1. amorphous SiO2 with 4.1 OH per nm², reaction O-H* + Hf(NMe2)4 → O-Hf(NMe2)3* + HNMe2 (Hf(NMe2)4 = tetrakis(dimethylamido)hafnium) at a full inhibitor layer of HCOOH (bound by HCOOH + OH* → CHO2* + H2O; 4.1 per nm²), less one molecule per cell,, 1.45 nm² cell, gas at 10 Pa: transition-state theory on ωB97M-V//r2SCAN+rVV10 (remark: not checked against measurements; one patch of a glass that a learned potential made; the slab has a lower form; with estimated vibrations) activation energy from the local Arrhenius slope for gaseous product desorption at 250 °C 0.48 eV, lg(k_des/s⁻¹) for gaseous product desorption, T = 250 °C 12.1
2. clean Cu(111) surface, reaction [C5HF6O2]* + HfCl4 → Cl* + [C5HF6O2]HfCl3* at a full inhibitor layer of hexafluoroacetylacetone (enol) (bound by Hhfac → C5HO2F6* + ½ H2; 2.7 per nm²), 1.48 nm² cell, gas at 10 Pa: transition-state theory on r2SCAN+rVV10 (remark: not checked against measurements; a higher saddle may lie on the way; a product has no bond to the surface, and might desorb; from a constrained structure, not a true saddle; the top may be a constrained point on the way into the layer; with estimated vibrations) log10 kr (reverse reaction, kr in s⁻¹) at 250 °C -2.3